Cs3RbS2 in P-4m2; RS-DDH+SOC; calculated band gap: 3.83 eV
monoclinic SnPbGe4S2Te4 in Cm; hybrid DFT (HSE06); calculated band gap: 0.66 eV
Fr2MoCuI6 in Fm-3m, at 1 GPa; PBE0 (remark: not the ground state; doubtful: the step to a band edge, which was taken from another method's bands, may not hold here); calculated band gap: 1.97 eV
tetragonal yttrium oxytelluride in I4/mmm, external pressure of 2.5 GPa; DD-RSH-CAM; calculated band gap: 1.90 eV
cubic zinc telluride in F-43m, shear strain of +1.5% between the [110] and [001] directions; r2SCAN+D3(BJ); calculated band gap: 1.90 eV; vs experimental value: unstrained ZnTe (F-43m): band gap = 2.26 eV (298 K)
tetragonal Ga2AlAs3 in I-4m2; r2SCAN0; calculated band gap: 2.56 eV
tetragonal Bi3S3O2 in I4/mmm, +3% [100] uniaxial strain, lateral dimensions fixed; r2SCAN+D3(BJ)-ATM; calculated band gap: 0.40 eV
cubic ordered TiGa0.5Al0.5 in Fm-3m; DFT (PBEsol); calculated band gap: 0.00 eV